Calculated properties

WC-type molybdenum mononitride (P-6m2, #187), (11-20) surface, 8.6 Å thick film
functional: GGA-PBEsol
remark: doubtful: it includes the strain energy of another functional's geometry
surface energy γ: 2.35 J/m2

InAg3 (I4/mmm, #139), (100) surface, 6.3 Å thick film
functional: PET-OMat-S (machine-learned potential)
surface energy γ: 0.76 J/m2